We ran r²SCAN on HSE06 geometries on a Mn-on-Ga substitution in indium gallium zinc oxide (InGaZnO₄) (P2/m, No. 10) (Ga and Zn ordered in rows, charge +1, spin 3/2, about Cs symmetry) and found that its total spin population on the Ga atoms is 0.02 electrons, its total spin population on the In atoms is 0.01 electrons, its total spin population on the Mn atoms is 2.78 electrons, its total spin population on the O atoms is 0.18 electrons and its total spin population on the Zn atoms is 0.01 electrons.